rutile-type silicon(IV) oxide by SCAN → ΔE relative to P6322 116.4 meV atom⁻¹